Calculated properties

Compound & Space group & System & Method & Remark & Result \\
\hline
orthorhombic ScTeI & Pmmn & - & HSE06+D3 & - & theoretical smallest direct gap 1.491 eV; hole mass (harmonic mean over directions) 0.354 m_e \\
K5F4Cl & R-3m & neutral K vacancy (site 2 of 3), 40-atom cell, from the pure elements & GGA-PBEsol & - & defect formation energy 4.92 eV \\
tetragonal CoPt2Cu & P4/mmm & - & PET-OMat-S (machine-learned potential) & - & elastic constant C44 97.00 GPa; Poisson's ratio (Hill average) 0.315; longitudinal speed of sound in a polycrystal 4.325 km/s; transverse speed of sound in a polycrystal 2.248 km/s; elastic Debye temperature 313.4 K \\
tetragonal Si7C3 & I-4m2 & neutral Si-site vacancy (site 2 of 4), in the carbon-rich limit, using a cell of 50 atoms & mBEEF & doubtful: it includes the strain energy of another functional's geometry & defect formation energy -2.61 eV \\